Simulation summary

At the DFT-PBEsol level, Pt2Ge (space group Pnma, No. 62) shows a calculated density of 16.72 g/cc, a mean nearest-neighbour distance of 2.453 Å, a lattice parameter a of 6.723 Å, a lattice parameter b of 3.397 Å, a lattice parameter c of 8.049 Å and a Pt-site bond length averaged over the 13 nearest neighbours of 2.895 Å.

According to r2SCAN+D3(BJ), Hf2TiS3Se3 (space group Cm, No. 8) (+1.5% (001) biaxial strain) has a lattice parameter a of 19.09 Å, a lattice parameter b of 3.675 Å, a lattice parameter c of 5.948 Å, a calculated density of 5.873 g/cc, a mean nearest-neighbour distance of 2.534 Å and a minimum distance from Hf to its nearest neighbors of 2.536 Å.